Simulation summary

formula; symmetry; case; functional; remark; result
Al4CdPdY2; Amm2, no. 38; -; PBEsol+DMFT; -; "largest long-lived d-shell local moment in the paramagnetic state 0.013 μB; maximum short-time (τ = 0) d-shell moment 0.749 μB; ratio of the quasiparticle effective mass to the band mass 1.002"
Ti2V4CN5; P3m1; -; PBEsol+DMFT; -; "largest long-lived d-shell local moment in the paramagnetic state 0.227 μB; maximum short-time (τ = 0) d-shell moment 1.731 μB; ratio of the quasiparticle effective mass to the band mass 1.264"
CFe2Ga2Y; P4/mmm, no. 123; -; PBEsol+DMFT; -; "largest long-lived d-shell local moment in the paramagnetic state 0.437 μB; maximum short-time (τ = 0) d-shell moment 1.784 μB; ratio of the quasiparticle effective mass to the band mass 1.423"
As2BaCoRh; F222, no. 22; -; PBEsol+DMFT; -; "largest long-lived d-shell local moment in the paramagnetic state 0.354 μB; maximum short-time (τ = 0) d-shell moment 1.480 μB; ratio of the quasiparticle effective mass to the band mass 1.322"
MnS2; R-3m, no. 166; +1.2% biaxial strain in the (0001) plane; PBEsol+DMFT; -; "largest long-lived d-shell local moment in the paramagnetic state 3.182 μB; maximum short-time (τ = 0) d-shell moment 3.413 μB"
Fe; Fm-3m, no. 225; -; PBEsol+DMFT; -; "largest long-lived d-shell local moment in the paramagnetic state 0.618 μB; maximum short-time (τ = 0) d-shell moment 1.918 μB; ratio of the quasiparticle effective mass to the band mass 1.897"
BaIn3Ru; Pm-3m, no. 221; -; PBEsol+DMFT; -; "largest long-lived d-shell local moment in the paramagnetic state 0.132 μB; maximum short-time (τ = 0) d-shell moment 1.449 μB; ratio of the quasiparticle effective mass to the band mass 1.081"
BiFe2O8Sb; Immm, no. 71; +0.8% uniaxial strain along [100]; PBEsol+DMFT; -; "largest long-lived d-shell local moment in the paramagnetic state 4.700 μB; maximum short-time (τ = 0) d-shell moment 4.729 μB"
Ca3MnC4; C2/m; -; PBEsol+DMFT; -; "largest long-lived d-shell local moment in the paramagnetic state 2.366 μB; maximum short-time (τ = 0) d-shell moment 2.760 μB"
K2PdCl3Br; Amm2; -; PBEsol+DMFT; -; "largest long-lived d-shell local moment in the paramagnetic state 0.020 μB; maximum short-time (τ = 0) d-shell moment 0.808 μB"
S2Se2VW; Cm, no. 8; on the lattice of MoWS2Se2; PBEsol+DMFT; -; "largest long-lived d-shell local moment in the paramagnetic state 0.353 μB; maximum short-time (τ = 0) d-shell moment 1.827 μB; ratio of the quasiparticle effective mass to the band mass 1.256"
CoLaRh; Imma, no. 74; -; PBEsol+DMFT; not the ground state; "largest long-lived d-shell local moment in the paramagnetic state 0.855 μB; maximum short-time (τ = 0) d-shell moment 1.646 μB; ratio of the quasiparticle effective mass to the band mass 2.265"
B6ScTi2; P6/mmm, no. 191; -; PBEsol+DMFT; -; "largest long-lived d-shell local moment in the paramagnetic state 0.039 μB; maximum short-time (τ = 0) d-shell moment 1.544 μB; ratio of the quasiparticle effective mass to the band mass 1.064"
GaLaMn; P4/nmm, no. 129; -; PBEsol+DMFT; not the ground state; "largest long-lived d-shell local moment in the paramagnetic state 3.002 μB; maximum short-time (τ = 0) d-shell moment 3.309 μB"
Fe2CoMn2Ni; P4mm; -; PBEsol+DMFT; -; "largest long-lived d-shell local moment in the paramagnetic state 3.270 μB; maximum short-time (τ = 0) d-shell moment 3.511 μB"
NNb2; P4_2/mnm, no. 136; -; PBEsol+DMFT; -; "largest long-lived d-shell local moment in the paramagnetic state 0.041 μB; maximum short-time (τ = 0) d-shell moment 1.680 μB; ratio of the quasiparticle effective mass to the band mass 1.109"
TiTaGe; P4/nmm; -; PBEsol+DMFT; -; "largest long-lived d-shell local moment in the paramagnetic state 0.197 μB; maximum short-time (τ = 0) d-shell moment 1.650 μB; ratio of the quasiparticle effective mass to the band mass 1.183"
CrFeCoSi; F-43m; -; PBEsol+DMFT; -; "largest long-lived d-shell local moment in the paramagnetic state 1.959 μB; maximum short-time (τ = 0) d-shell moment 2.634 μB"
BPbTi3; Pm-3m, no. 221; -; PBEsol+DMFT; -; "largest long-lived d-shell local moment in the paramagnetic state 0.221 μB; maximum short-time (τ = 0) d-shell moment 1.633 μB; ratio of the quasiparticle effective mass to the band mass 1.284"
TaMo2VSi4; Pmm2; -; PBEsol+DMFT; -; "largest long-lived d-shell local moment in the paramagnetic state 0.304 μB; maximum short-time (τ = 0) d-shell moment 1.888 μB; ratio of the quasiparticle effective mass to the band mass 1.180"
Ti2C; Fd-3m; -; PBEsol+DMFT; -; "largest long-lived d-shell local moment in the paramagnetic state 0.055 μB; maximum short-time (τ = 0) d-shell moment 1.565 μB; ratio of the quasiparticle effective mass to the band mass 1.125"
MoS4Zr; Pm, no. 6; -1.5% biaxial strain in the (001) plane; PBEsol+DMFT; -; "largest long-lived d-shell local moment in the paramagnetic state 0.278 μB; maximum short-time (τ = 0) d-shell moment 1.763 μB; ratio of the quasiparticle effective mass to the band mass 1.128"
NiAl3; P-1; -; PBEsol+DMFT; -; "largest long-lived d-shell local moment in the paramagnetic state 0.058 μB; maximum short-time (τ = 0) d-shell moment 0.966 μB; ratio of the quasiparticle effective mass to the band mass 1.109"
PdTa2; I4/mmm, no. 139; -; PBEsol+DMFT; -; "largest long-lived d-shell local moment in the paramagnetic state 0.015 μB; maximum short-time (τ = 0) d-shell moment 0.798 μB; ratio of the quasiparticle effective mass to the band mass 1.003"